Computed values

SrHfO2F2 (space group R3m) was studied in WC, where its mean atomic volume equals 13 Å³ per atom. Ge4SSe2Te (space group No. 6) (uniaxial strain ∥ [100]: +2.4%) was studied in rSCAN (remark: doubtful: the k-points may have missed a band edge, or a crossing of bands), where its theoretical direct band gap equals 0.988 eV. Within MACE-MPA-0 (machine-learned potential), Ba2SnTiO6 (space group No. 225) is found to have a relative energy vs. the P4/mmm polymorph of -7.97 meV/atom. ScBN2 (space group No. 123) (at a pressure of 6 GPa) was studied in PBE, where its electronic density of states near the Fermi level (within about 0.2 eV) equals 0.163 states/eV per atom, its average vF equals 4.694 10⁵ m/s, its isotropic shear modulus μ (Hill approximation) equals 132.5 GPa, its isotropic Young's modulus in the Voigt–Reuss–Hill (VRH) scheme equals 332.4 GPa, its elastic constant C11 equals 468.6 GPa and its elastic constant C12 equals 64.30 GPa. Hg2SeTe (space group No. 160) (at a pressure of 1.5 GPa) was studied in Stillinger-Weber (force field), where its lowest Γ-point phonon frequency excluding acoustic modes (imaginary reported as negative) equals 41.13 cm-1. Within HSE06, K3NaCr2O8 (space group No. 164) (uniaxial strain ∥ [0001]: +3%) is found to have a theoretical direct band gap of 4.399 eV. SrSiSb (space group No. 146) (at a pressure of 1.5 GPa) was studied in PBE, where its electronic density of states near the Fermi level (within about 0.4 eV) equals 0.426 states/eV per atom. Within PBE+SOC, InAlN2 (space group No. 156) (uniaxial strain ∥ [0001]: +1%) is found to have a theoretical energy gap of 0.8 eV. Measurements on Al0.5In0.5N (alloy, wurtzite, P63mc) find an optical gap of 2.56 eV (film, sputtered on sapphire, degenerate n-type 10^20-10^21 cm-3, Burstein-Moss shifted).